DFT results

According to harmonic transition-state theory on rev-vdW-DF2, the H-transfer step from adsorbed RhH(PF3)3 to the Rh(111) surface, RhH(PF3)3* → Rh(PF3)3* + H* (remark: this method missed its lab check on barriers; a bond is so stretched that an adsorbate may be little more than its pieces) has a log10 k_b (s⁻¹ per site, unit coverages) at 300 °C of 10.2. At the LAK on r2SCAN geometries level, an O atom (bonded to 1 In and 2 Ga; 2.89 Å from the defect) at an O vacancy holding one H (charge -1; as H on metal; the missing O was bonded to 1 In, 1 Ga and 2 Zn; nearest metals Ga at 1.2 Å, Ga at 1.7 Å, Ga at 2.8 Å, Zn at 3.0 Å and In at 3.3 Å) in InGaZnO4 (amorphous, quench rate = 3 K/ps) (remark: such values missed their lab check; a learned potential made the glass; it may ionize in a larger cell; metals trap two of the electrons, and in HSE06 such forms are almost never as stable as charge +1) shows a ¹⁷O QCC (C_Q) of 5.38 MHz. According to DFT-PBEsol, vacancy-compensated Mg-doped Pca2₁ Hf0.5Zr0.5O2, Mg on 3.12% of cation sites and vacancies on 1.56% of O sites ((001) thin film under -1% epitaxial strain, equal biaxial, one Zr16Hf15MgO63 SQS supercell, single-domain, Cartesian 1 along the longest lattice vector of the polar cell, 3 along +P with fluorite as the zero of polarization) (remark: not checked against measurements) has a C11 of 395 GPa, a C22 of 382 GPa, a C33 of 391 GPa, a C23 of 137 GPa, a C13 of 127 GPa and a C12 of 168 GPa. At the DFT-r2SCAN level, the Cr_i–C_Si complex in Si (charge 0, Cs symmetry, local vibrational mode: the highest of 2 found about its light atoms) (remark: further local modes may be missing) shows a harmonic vibrational frequency shift on substituting ¹³C for the defect's ¹²C of -24.3 1/cm and a ²⁸Si→³⁰Si isotope shift of the harmonic frequency for one Si atom 1.92 Å from the defect's C of -2.2 1/cm. According to transition-state theory on HSE06-D3(BJ)//r2SCAN+rVV10, the reaction O-Hf(NEt2)3* + H2S → O-Hf(NEt2)2(SH)* + HNEt2 (co-reactant's ligand exchange; following O-H* + Hf(NEt2)4 → O-Hf(NEt2)3* + HNEt2; the grafted Hf is bonded to one O and one OH of the surface) on low-cristobalite SiO2(101) with 4.9 single silanol groups per square nanometre (1.63 nm² supercell) (remark: r2SCAN+rVV10 missed its lab check on barriers; a higher saddle may lie on the way; a lower path may exist) has a decadic logarithm of the rate per available site in 1/s, from the gas phase over the barrier, at 1 Torr and 100 °C of -2.4, a decadic logarithm of the rate per available site in 1/s, from the gas phase over the barrier, at 1 Torr and 200 °C of -1.3, a decadic logarithm of the rate per available site in 1/s, from the gas phase over the barrier, at 1 Torr and 300 °C of -0.5, a decadic logarithm of the rate per available site in 1/s, from the gas phase over the barrier, at 1 Torr and 400 °C of 0.0, a log₁₀ of the first-order rate constant for reaction from the adsorbed state, in s⁻¹, at 100 °C of 1.4 and a log₁₀ of the first-order rate constant for reaction from the adsorbed state, in s⁻¹, at 200 °C of 3.8. At the rev-vdW-DF2//r2SCAN+rVV10 level, the reaction Br* + H* → HBr(g) (recombinative desorption) at neighbouring atoms of two dimers in one row (Ge-Br and Ge-H) on H-terminated Ge(001)-(2×1) except at the reaction site (2.56 nm² supercell) (remark: r2SCAN+rVV10 missed its lab check on barriers; no saddle was found) shows an E_act of 2.10 eV. At the DFT-r2SCAN level, a stack of monoclinic HfO2(010) between Mo(110) electrodes with 5.6 more O per nm² (remark: one small model of the interface) shows a Bader electrons gained by the electrode per unit interface area of -7.19 per nm². At the harmonic transition-state theory on optB88-vdW//rev-vdW-DF2 level, the reaction CHOH* → HCO* + H* on Mo(110) (remark: the same calculation in rev-vdW-DF2 missed its lab check on barriers) shows a base-10 logarithm of the forward reaction rate constant in s⁻¹ at 200 °C of 8.2, a base-10 logarithm of the forward reaction rate constant in s⁻¹ at 300 °C of 9.1, a base-10 logarithm of the forward reaction rate constant in s⁻¹ at 400 °C of 9.8 and a log10 k_b (s⁻¹ per site, unit coverages) at 300 °C of -4.8. According to HSE06-D3//r2SCAN+rVV10, SiH2(NHtBu)2 adsorbed on amorphous Al2O3 with 7.2 OH per nm² (molecular adsorption, coverage 0.45 nm⁻²) (remark: not checked against measurements; one small patch, and a learned potential made the glass; the surface is metastable, as it has a lower form) has an adsorption energy E_ads (negative = exothermic) of -1.32 eV. According to r2SCAN+rVV10, initially bare monoclinic ZrO2(-111), after adsorbing 10.5 HF per nm² (1.33 nm² cell) (remark: a rebuilt layer, which a real surface needn't reach) has a highest occupied energy level of the slab with respect to vacuum of -7.04 eV and a LUMO level of the slab relative to vacuum of -2.98 eV. At the r2SCAN+rVV10 level, the GaCl3 adsorption complex on clean W(110) (coverage 0.88 per nm², reacted: split into GaCl (on W) and 2 × Cl (on W), 2 Ga-Cl bonds opened) (remark: this method missed its lab check; counts from the monomer, though the vapour can be largely dimers; other products may be lower) shows a reaction energy for chemisorption from the gas, with reaction at the surface (negative = exothermic) of -4.94 eV. At the DFT-HSE06 level, substitutional S on the Sn site in a freestanding puckered SnS monolayer (remark: the same atoms are lower as another defect; such sites, shapes and spins missed their lab check) shows a total spin magnetisation (q = +2) of 0.0 μB, a total spin magnetisation (q = +1) of 1 μB, a total spin magnetisation (q = 0) of 0.0 μB, a total spin magnetisation (q = -1) of 1 μB and a total spin magnetisation (q = -2) of 0.0 μB.